| crystal | symmetry | method | remark | magnetization M [μB/atom] |
|---|---|---|---|---|
| Hf₅Ga₃ intermetallic | P6₃/mcm | r2SCAN | the magnetic order is undecided | 0.10 |
| molybdenum cobalt germanide MoCoGe | Pnma | r2SCAN | - | 0.34 |
| K2Cu2ZrS4 | C2/m | r2SCANh | - | 0.00 |
| LiInTeSe | Cc | r2SCAN+rVV10 | - | 0.00 |
| SmCoGe | Pnma | r2SCAN | 4f moments left out | 0.00 |
| MgMnB₂O₅ | P1̄ | HSE06 | - | 0.00 |
| Zn₂SnSiAs₄ | I4̄ | HSEsol | - | 0.00 |
| BaB₄S₇ | Pmn2₁ | r2SCAN | - | 0.00 |